Simulation summary

crystal; symmetry; system; functional; remark; result
the gas-phase ion-pair formation e⁻ + InH2(NH2) → InH(NH2)⁺ + H⁻ + e⁻; -; -; ωB97M-V//ωB97X-D3(BJ); "not checked against measurements; a structure keeps a stray imaginary mode"; thermochemical onset at 0 K 8.93 eV
gas-phase reaction NH3 + SiH(NH2)3 → H2 + Si(NH2)4; -; "second reactant: a molecular model of a hydride on nitride; surface modeled: silicon nitride"; transition-state theory with Eckart tunneling on CCSD(T)//ωB97X-D3(BJ); not checked against measurements; "log10 of the bimolecular rate constant in cm³/(molecule·s) at 100 °C (high-pressure limit) -34.4; log10 of the bimolecular rate constant in cm³/(molecule·s) at 200 °C (high-pressure limit) -30.2; log10 of the bimolecular rate constant in cm³/(molecule·s) at 300 °C (high-pressure limit) -27.4; log10 of the bimolecular rate constant in cm³/(molecule·s) at 400 °C (high-pressure limit) -25.4"
gas-phase dissociative ionization e⁻ + LaCl3(SMe2) → LaCl2(SMe2) + Cl⁺ + 2 e⁻; -; -; ωB97M-V//ωB97X-D3(BJ); not checked against measurements; thermochemical onset at 0 K 18.66 eV
monoclinic InGaZnO₄ (indium gallium zinc oxide); No. 10; oxygen–indium divacancy (V_O–V_In), cation-ordered, In site with 6 O neighbours (mean 2.19 Å) and O site with 3 In + 1 Zn neighbours (mean 2.12 Å), moment 1 μB in charge state +2 and 2 μB in charge state +1, metastable configuration at charge +1; HISS; "one charge is never the lowest (negative U); such barriers missed their lab check, and real ones can be far lower"; height of the crossing point above the initial-state minimum in the configuration coordinate diagram, hole capture at q = +1 1.39 eV